Q: What does r²SCAN+rVV10 with HSE06 band edges give for hexagonal ZnO(101̄0) grown on tetragonal YVO₄(110)?
A: The valence-band offset (ZnO minus YVO₄) is 1.05 eV and the conduction-band offset (ZnO minus YVO₄) is -0.882 eV.

Q: What does HSE06 + SOC give for the Ga₀.₄₃₇₅Al₀.₅₆₂₅N/Al₀.₈₁₂₅In₀.₁₈₇₅N interface grown on Mg₀.₁₂₅Zn₀.₈₇₅O(0001) (remark: this method failed a lab check: barrier for holes)?
A: The valence-band offset (Ga0.4375Al0.5625N minus Al0.8125In0.1875N) is -0.00205 eV.

Task: estimate the r²SCAN result for HfTa5C4 [C2/m].
Answer: adhesion work on the Cu(111) surface (r2SCAN meta-GGA) 2.39 J/m2

Q: What does r²SCAN+rVV10 with HSE06 band edges give for P4/nmm LaOCl(001) on I-42d MgGeP2(001)?
A: The valence-band offset (LaOCl minus MgGeP₂) is -2.75 eV and the conduction-band offset (LaOCl minus MgGeP₂) is 0.767 eV.

Task: estimate the r²SCAN+rVV10 result for hexagonal GaN(112̄0) grown on cubic AlP(110).
Answer: ideal work of separation 1.69 J/m2, shortest distance across the interface 1.79 Å and interface dipole (ID) -0.685 eV

Q: What does r²SCAN+rVV10 give for monoclinic ZrTe₃(001) grown on cubic Ge(100)?
A: The shortest distance across the interface is 2.69 Å and the interface dipole (ID) is 0.191 eV.

Q: What does r²SCAN+rVV10 with HSE06 band edges give for Pm-3n V3Sn(110) on P31c Si3N4(10-10) (remark: this method failed a lab check: a barrier's change between two metals on one substrate)?
A: The n-type Schottky barrier height is 3.39 eV and the p-type Schottky barrier height is 2.76 eV.

Q: What does r²SCAN+rVV10 give for P42/mnm IrO2(110) on Pm-3m LaSn3(110)?
A: The ideal work of separation is 2.89 J/m2, the shortest distance across the interface is 2.16 Å and the contact potential is 2.69 eV.